First-principles data

compound & symmetry & method & remark & enthalpy of mixing ΔH_mix from the P212121 end members PdPBr and PdAsBr [meV per atom] \\
\hline
triclinic Pd4As3PBr4 & P1, no. 1 & LAK & doubtful: it includes the strain energy of another functional's geometry & -18.81 \\
triclinic Pd4AsP3Br4 & P1, no. 1 & GGA-PBEsol & doubtful: it includes the strain energy of another functional's geometry & 2.337 \\